Compound  System  Theory  Electron affinity [eV]
MoTe2  sheet, +6% biaxial strain in its plane  DFT-HSE06  4.4